First-principles data

Compound & System & Functional & Remark & Result \\
\hline
CF$_{2}$ adsorbed on the bare (111) facet of Ag & coverage 0.87 per nm², intact & vdW-DF2 & - & shortest bond from adsorbate C to surface Ag 2.34 Å \\
Si(111) slab with every first-layer Si singly terminated by Cl & O atom (in C4H10AlO; bonded to C and Al) of reacted AlMe2(OiPr) (split into C4H10AlClO (with Cl from the slab, with no bond to the surface) and CH3 (on Si)), coverage 0.87 per nm² & r2SCAN on r2SCAN+rVV10 geometries & other products may be lower & ground-state q$_{Bader}$(O) -1.41 e; q$_{Bader}$(O) with the core hole (hole charge included) -0.79 e; extra electrons in the adsorbate's Bader volumes with the core hole relative to the ground state (overestimate of charge transfer) 0.15 \\
amorphous InGaZnO4 with 6.9 OH per nm² & band of the bend of OH bonded to two Zn (the higher in wavenumber of 2 such; one mode per cell) at the reacting site before the step O-H* + Si(OEt)4 → O-Si(OEt)3* + EtOH, 1.2 nm² cell & rev-vdW-DF2 & such values missed their lab check in r2SCAN+rVV10; one small patch, and a learned potential made the glass & wave number (harmonic) 711 cm⁻¹ \\
a-In–Ga–Zn–O with cation ratio In:Ga:Zn = 2:1:3 & H atom (neighbours Zn at 1.63 Å (which has 3 O), Zn at 1.66 Å (4 O); nearest O at 2.44 and 2.51 Å) at interstitial H (charge -1; as H on metal; nearest metals Zn at 1.6 Å, Zn at 1.7 Å, Zn at 2.8 Å, Zn at 2.8 Å and Ga at 3.0 Å) & LAK on r2SCAN geometries & such values missed their lab check, which had only other elements; a learned potential made the glass; usually not the lowest form at this charge & ²H NMR quadrupolar coupling parameter C_Q 0.064 MHz; asymmetry η$_{Q}$ of the quadrupole coupling tensor 0.49 \\